DFT results

Task: estimate the HSE06 result for Rb₃MnCl₇ (P4/mbm).
Answer: calculated energy gap 1.85 eV

Task: estimate the r2SCAN result for Au₅Zn₄Bi (P4/mmm).
Answer: average volume of gold atoms by Bader partitioning 20.7 Å^3, average volume of zinc atoms by Bader partitioning 11.4 Å^3 and average volume of bismuth atoms by Bader partitioning 24.7 Å^3

Q: What does r2SCAN give for VMnFeIr (F4̄3m)?
A: The V local moment is -0.83 Bohr magnetons, the Mn local moment is 3.47 Bohr magnetons, the Fe local moment is 2.26 Bohr magnetons and the Ir local moment is 0.34 Bohr magnetons.

Task: estimate the r2SCAN result for RhPt₃ (Pmmm).
Answer: molecular-field ordering temperature 525 K, Weiss temperature θW 466 K and width of the magnon spectrum 845 meV